Calculated properties

| compound | space group | case | functional | remark | result |
|---|---|---|---|---|---|
| tetragonal Ag4SnSb | P4/mmm | - | PBEsol | - | lowest optical phonon at the zone centre (negative if imaginary) 47.28 cm⁻¹ |
| Sb3AsTe3 | C2/m | neutral Sb-on-As antisite, 42-atom cell | TM | - | density of states within about 0.4 eV of the Fermi level 0.193 states/eV per atom |
| tetragonal Ti2Te | I4/mmm | (101)-oriented surface, 13.0 Å thick film | r2SCAN | - | work function 2.70 eV |
| rhombohedral Mn2AuN | R-3m | - | HISS | - | calculated band gap 0.00 eV |
| trigonal U2PN2 | P-3m1 | (11-20)-oriented surface, 5.6 Å thick film | PET-OMat-S (machine-learned potential) | - | surface energy 1.49 J/m2 |
| orthorhombic Co7Pd3Ni2 | Amm2 | substitutional Cu impurity at the Pd site (next to 6 Co, 2 Ni and 4 Pd), 1 out of 9 | PBEsol | - | density of states within about 0.4 eV of the Fermi level 0.993 states/eV per atom; spin polarisation near the Fermi level -64.54 %; net spin moment of the cell 42.86 μB; largest spin moment on one atom 1.796 μB |
| trigonal Fe2Si3 | P-3m1 | - | r2SCAN | - | density of states within about 0.4 eV of the Fermi level 0.599 states/eV per atom |
| orthorhombic ZrNiB4 | Cmmm | - | r2SCAN | - | lattice constant a 7.128 Å; lattice constant b 9.119 Å; lattice constant c 3.273 Å |
| Ru4Bi7Pb | Cm | - | HISS | - | volume 23.3 Å³/atom |
| antifluorite Na2Se | Fm-3m | - | evGW0@r2SCAN | - | calculated widest gap near the Fermi level 4.040 eV; calculated gap between filled and empty levels 4.040 eV |
| orthorhombic Nb13Rh3 | Amm2 | - | r2SCAN | - | lattice constant a 6.553 Å; lattice constant b 9.188 Å; lattice constant c 9.121 Å |
| monoclinic Fe8Al2Si | C2/m | - | PBEsol | - | lattice constant a 11.61 Å; lattice constant b 3.916 Å; lattice constant c 6.128 Å; density 7.316 g/cm³; mean distance to the nearest neighbour 2.382 Å; β of the conventional cell 120.5 ° |
| orthorhombic LuSBr | Pmmn | neutral Br antisite on the S site, calculated in a cell of 24 atoms | r2SCAN+D3(BJ) | - | mean outward shift of the defect site's first shell of neighbours 0.115 Å; largest shift of a host atom 0.134 Å |
| orthorhombic Fe5Pt4Ni7 | Pmmm | substitutional Al impurity at the Fe site (site 2 of 3), dopant: Al, 20% | BLYP | - | density of states within about 0.4 eV of the Fermi level 0.850 states/eV per atom; spin polarisation near the Fermi level -53.75 %; net spin moment of the cell 17.32 μB; largest spin moment on one atom 3.071 μB |
| CaV2O6 | C2/c | (010) surface, 9.8 Å film | r2SCAN | - | electron affinity 4.58 eV |
| trigonal LaAg3Sb2 | P-3m1 | neutral native La interstitial, calculated in a cell of 36 atoms | r2SCAN | - | largest shift of a host atom 0.962 Å |
| orthorhombic IrRh | Pmmn | - | v2-sregTM | - | density of states within about 0.2 eV of the Fermi level 1.095 states/eV per atom |
| orthorhombic Mg4Sn3 | Immm | - | MACE-MPA-0 (machine-learned potential) | - | bulk modulus 45 GPa |
| monoclinic Mo3S5Te | Cm | - | r2SCAN+SOC | - | electron effective mass 0.62 m_e |
| Y3MnAl3Si2 | P-62m | (10-10) surface, 17.7 Å film | HSE06 | not the ground state | calculated band gap 0.00 eV |
| Sn2GeSiO8 | P2/m | - | PBEsol | doubtful: the cell and its end members may not have kept one structure | energy of mixing from Ge3SiO8 and Sn3SiO8 in the P2/m structure 25.47 meV/atom |
| monoclinic TiAu9 | C2/m | - | HSE06 | - | density of states within about 0.4 eV of the Fermi level 0.337 states/eV per atom |
| monoclinic Ta5NbW3Ru3 | Pm | neutral Ru vacancy (site 1 of 3), calculated in a cell of 24 atoms | vdW-DF3-opt1 | doubtful: the average over energy may be far from the value at the Fermi level itself, and can even change the other way | density of states within about 0.4 eV of the Fermi level 0.519 states/eV per atom |
| rhombohedral Ca2LuSbO6 | R-3 | neutral Ca vacancy, calculated in a cell of 40 atoms | TASK | - | net spin moment of the cell 2 μB; largest spin moment on one atom 0.239 μB |
| ZrNb2WS8 | Pmm2 | - | r2SCAN+D3(BJ) | - | volume 19.8 Å³/atom |
| monoclinic Bi6Se4S2Te3 | Cm | - | r2SCAN+D3(BJ) | - | electron effective mass 0.18 m_e |
| monoclinic ZrPt2Se5Te | Cm | atomically thin sheet, thickness 1 layer | rVV10 | - | formation energy -0.46 eV/atom |
| 3R-LiTiS2 | R-3m | - | r2SCAN-L | - | density of states within about 0.4 eV of the Fermi level 0.579 states/eV per atom |
| orthorhombic Rh5Ga2Ge | Pbam | neutral Ga vacancy, calculated in a cell of 32 atoms | r2SCAN+rVV10 | - | density of states within about 0.4 eV of the Fermi level 0.633 states/eV per atom |
| tetragonal Pd3Si | I-4 | substitutional Ag impurity at the Pd site (14-fold site), dopant: Ag, 8.33% | optPBE-vdW | - | density of states within about 0.4 eV of the Fermi level 0.409 states/eV per atom |
| FeCo3Pt | P21/m | (010) surface, 3.6 Å film | r2SCAN | - | mean distance to the nearest neighbour 2.392 Å; distance between the film's outermost nuclei 1.926 Å; shortest distance between two atoms 2.343 Å |
| tetragonal SrZrPt2 | P4/mmm | - | HSE06 | - | calculated band gap 0.00 eV |